Q: What does HSEsol give for a (0 1 0)-oriented surface of marcasite-type osmium ditelluride (film 16.0 angstroms in thickness)?
A: The ionization potential (IP) is 5.1 eV.

Task: estimate the DFT-PBEsol result for a (11-20)-oriented surface of magnesium lead tin sulfide (MgPbSnS3) [P3m1, trigonal] (film 4.0 angstroms in thickness).
Answer: ionization potential (IP) 5.1 eV

Task: estimate the DFT-r2SCAN result for a (11-20)-oriented surface of Cd4HgS4Se [R3m, rhombohedral] (film 8.3 angstroms in thickness).
Answer: ionization potential (IP) 6.1 eV

Q: What does HSEsol give for a two-dimensional structure of manganese cobalt oxide (Mn2CoO6) [C2/m, monoclinic] (2-layer slab) (remark: not the ground state)?
A: The ionization potential (IP) is 9.5 eV.

Q: What does HSE12s+SOC give for a (1 0 1)-oriented surface of potassium thallium selenide (KTlSe2) [I4/mcm, tetragonal] (film 13.2 angstroms in thickness)?
A: The ionization potential (IP) is 5.5 eV.

Q: What does DFT-PBEsol give for a (1 1 0)-oriented surface of lanthanum yttrium copper oxide (La2YCu3O6) [C2/m, monoclinic] (film 3.6 angstroms in thickness)?
A: The ionization potential (IP) is 4.0 eV.

Q: What does DFT-r2SCAN give for a (11-20)-oriented surface of barium zirconium palladium antimonide (BaZrPd2Sb2) [P-3m1, trigonal] (film 9.1 angstroms in thickness)?
A: The ionization potential (IP) is 3.6 eV.

Task: estimate the DFT-HSE06 result for the (100) surface of Sr2GdO4 [Pbam] (9.2 Å film) (remark: doubtful: the cells may be in different spin or electronic states, so their differences needn't come from the stated change).
Answer: ionization potential (IP) 5.3 eV